First-principles data

## orthorhombic Ba$_2$In$_2$O$_5$ (barium indate) [Pmm2, #25], neutral hydrogen interstitial defect (H$_{\mathrm{i}}$), 36-atom cell, from the pure elements
r2SCAN+rVV10 results
remark: doubtful: it includes the strain energy of another functional's geometry
formation energy E$_f$: -0.3 eV

## hexagonal Ta$_5$BGe$_3$ [P6$_3$/mcm, #193], neutral carbon interstitial defect (C$_{\mathrm{i}}$), 36-atom cell, from the pure elements
r2SCAN results
formation energy E$_f$: 2.6 eV

## cubic Li$_3$BaTa$_4$O$_{12}$ [Im$\bar{3}$, #204], neutral lithium vacancy (VLi), 40-atom cell, from the pure elements
PBEsol results
formation energy E$_f$: 1.6 eV

## orthorhombic RuPd$_5$GeSi$_2$ [Amm2, #38], neutral silicon vacancy (VSi), 36-atom cell, from the pure elements
HSE06 results
remark: doubtful: it includes the strain energy of another functional's geometry
formation energy E$_f$: 3.0 eV

## orthorhombic La$_2$PdCu$_3$ [Fmmm, #69], neutral lanthanum vacancy (VLa) (next to 8 Cu and 4 Pd), 36-atom cell, from the pure elements
HSE06 results
remark: doubtful: it includes the strain energy of another functional's geometry
formation energy E$_f$: 3.5 eV

## monoclinic Zr$_2$PtNiGe$_4$ [Pm, #6], neutral nickel antisite on the germanium site (NiGe) (next to 3 Ge, 2 Ni, 1 Pt and 3 Zr), 32-atom cell, from the pure elements
MACE-MPA-0 (machine-learned potential) results
remark: doubtful: it relaxed to a cell whose proportions differ from the given one's by over 8%
formation energy E$_f$: 1.0 eV

## monoclinic Ir$_2$Cu$_3$Al$_5$ [C2/m, #12], neutral aluminum antisite on the iridium site (AlIr), 30-atom cell, from the pure elements
r2SCAN results
formation energy E$_f$: 1.7 eV

## tetragonal Ru$_5$CoAl$_6$ [P4/mmm, #123], neutral ruthenium vacancy (VRu) (site 2 of 3), 24-atom cell, from the pure elements
r2SCAN results
formation energy E$_f$: 1.6 eV

## cubic MgZrRhCu [F$\bar{4}$3m, #216], neutral magnesium vacancy (VMg), 32-atom cell, from the pure elements
SOGGA results
remark: doubtful: it includes the strain energy of another functional's geometry
formation energy E$_f$: 2.8 eV

## trigonal ordered Ga$_{0.5}$Al$_{0.5}$As$_{0.5}$Sb$_{0.5}$ [P3m1, #156], neutral gallium antisite on the antimony site (GaSb) (next to 4 Ga), 36-atom cell, from the pure elements
AM05 results
remark: doubtful: it includes the strain energy of another functional's geometry
formation energy E$_f$: 1.0 eV

## trigonal LaSc$_3$Al$_8$ [P3m1, #156], neutral aluminum vacancy (VAl) (next to 6 Al, 2 La and 4 Sc), 36-atom cell, from the pure elements
r2SCAN+D3(BJ)-ATM results
formation energy E$_f$: 2.0 eV

## monoclinic ordered Hf$_{0.5}$Zr$_{0.5}$S$_{1.5}$Te$_{0.5}$ [P2/m, #10], neutral hafnium vacancy (VHf) (12-fold site), 24-atom cell, from the pure elements
HSE06+D3(BJ) results
remark: doubtful: it includes the strain energy of another functional's geometry
formation energy E$_f$: 6.5 eV

## cubic K$_4$Ta$_3$BiO$_{12}$ [Im$\bar{3}$m, #229], neutral neon interstitial defect (Ne$_{\mathrm{i}}$), 40-atom cell, from the pure elements
HSE06 results
remark: doubtful: it includes the strain energy of another functional's geometry
formation energy E$_f$: 3.3 eV

## YMn2Al5 [I4/mmm], neutral Mn vacancy, 32-atom cell, from the pure elements
HSE06 results
remark: doubtful: it includes the strain energy of another functional's geometry
formation energy E$_f$: 1.1 eV

## TiCrAlC [P-6m2], neutral Al vacancy (next to 6 Al and 6 Cr), 32-atom cell, from the pure elements
PBEsol results
remark: doubtful: the cells may be in different spin or electronic states, so their differences needn't come from the stated change
formation energy E$_f$: 2.5 eV

## orthorhombic ordered Ge$_{0.2}$Si$_{0.8}$O$_2$ [F222, #22], neutral germanium antisite on the silicon site (GeSi), 30-atom cell, from the pure elements
optB86b-vdW results
remark: doubtful: it includes the strain energy of another functional's geometry
formation energy E$_f$: 4.1 eV

## orthorhombic Ca$_3$MnN$_3$ [Cmcm, #63], neutral nitrogen vacancy (VN) (6-fold site), 56-atom cell, from the pure elements
PBEsol results
remark: doubtful
formation energy E$_f$: 3.5 eV

## In7P3As4 [Imm2], neutral In vacancy (site 4 of 4), 28-atom cell, from the pure elements
PET-OMAD-S (machine-learned potential) results
formation energy E$_f$: 3.6 eV

## trigonal Ba$_3$Ru$_2$BiO$_9$ [P$\bar{3}$m1, #164], neutral ruthenium vacancy (VRu), 30-atom cell, from the pure elements
mBEEF results
remark: doubtful: it includes the strain energy of another functional's geometry
formation energy E$_f$: 3.3 eV

## monoclinic TaNb$_2$P$_3$ [Cm, #8], neutral phosphorus self-interstitial (P$_{\mathrm{i}}$), 48-atom cell, from the pure elements
N12 results
remark: doubtful: it includes the strain energy of another functional's geometry
formation energy E$_f$: 2.1 eV

## Sr3Ti2SnO9 [P-3m1], neutral Sn-on-Ti antisite, 30-atom cell, from the pure elements
PBEsol results
remark: doubtful
formation energy E$_f$: 5.0 eV

## Co3Pd [P4/mmm], neutral Co vacancy (next to 8 Co and 4 Pd), 32-atom cell, Co-rich
BEEF-vdW results
remark: doubtful: it includes the strain energy of another functional's geometry
formation energy E$_f$: 1.3 eV

## tetragonal Zr$_5$Ru [P4/mmm, #123], neutral zirconium vacancy (VZr) (site 1 of 3), 24-atom cell, Zr-rich
r2SCAN-L results
remark: doubtful: it includes the strain energy of another functional's geometry
formation energy E$_f$: 2.2 eV

## cubic ordered Mg$_{0.75}$Cd$_{0.25}$Se [P$\bar{4}$3m, #215], neutral cadmium vacancy (VCd), 32-atom cell, from the pure elements
LDA results
remark: doubtful: it includes the strain energy of another functional's geometry
formation energy E$_f$: 4.1 eV

## KAlSiO4 [I-4], neutral Si-on-Al antisite, 28-atom cell, from the pure elements
HSE06 results
remark: doubtful: it includes the strain energy of another functional's geometry
formation energy E$_f$: 3.9 eV

## HfTi6SiC4 [P-6m2], neutral Ti vacancy (site 2 of 3), 48-atom cell, from the pure elements
r2SCAN results
formation energy E$_f$: 4.9 eV

## rhombohedral Co$_3$Cu$_3$S$_8$ [R$\bar{3}$m, #166], neutral copper antisite on the cobalt site (CuCo), 28-atom cell, from the pure elements
LDA results
remark: doubtful: it includes the strain energy of another functional's geometry
formation energy E$_f$: 1.7 eV

## tetragonal Ir$_5$Ge$_7$ [I4mm, #107], neutral germanium vacancy (VGe) (site 2 of 3), 36-atom cell, Ge-rich
PBEsol results
formation energy E$_f$: 2.3 eV

## tetragonal SrCr$_2$As$_2$ [I4/mmm, #139], neutral strontium vacancy (VSr), 25-atom cell, from the pure elements
r2SCAN results
remark: not the ground state
formation energy E$_f$: 2.4 eV

## cubic ScHfCuGa [F$\bar{4}$3m, #216], neutral hafnium vacancy (VHf), 32-atom cell, from the pure elements
r2SCAN results
remark: doubtful
formation energy E$_f$: 1.5 eV

## rhombohedral Ba$_3$Mn$_2$CoO$_9$ [R3m, #160], neutral oxygen vacancy (VO) (site 2 of 3), 30-atom cell, from the pure elements
r2SCAN results
formation energy E$_f$: 2.2 eV

## hexagonal Zr$_5$Ge$_3$N [P6$_3$/mcm, #193], neutral nitrogen vacancy (VN), 36-atom cell, from the pure elements
PET-OMAD-S (machine-learned potential) results
formation energy E$_f$: 3.3 eV